Simulation summary

At the DFT-HSE06 level, a Ca_Al-Zn_Al pair in w-aluminum nitride (charge -1, spin 1/2, about Cs symmetry, nucleus: Al with 4 N at 1.87 to 1.90 Å, 4.5 Å from the atom with the most spin, mean of 2 alike) (remark: rough, as it's sensitive to the k-mesh; the isotropic part lacks core polarization) shows a principal ²⁷Al hyperfine coupling of smallest magnitude of 1.15 MHz, an intermediate-magnitude principal component of A(²⁷Al) of 1.16 MHz and a largest-magnitude principal component of A(²⁷Al) of 4.89 MHz.
According to DFT-HSE06, a vacancy of Al next to interstitial H in θ-Al2O3 (C2/m) (charge 0, spin 1, on the Al site with 4 O at a mean 1.77 Å, about C1 symmetry, nucleus: Al with 4 O at 1.75 to 1.80 Å, 3.4 Å from the atom with the most spin) (remark: the isotropic part lacks core polarization) has a principal ²⁷Al hyperfine coupling of smallest magnitude of -7.32 MHz, an intermediate-magnitude principal component of A(²⁷Al) of -7.95 MHz and a largest-magnitude principal component of A(²⁷Al) of -8.61 MHz.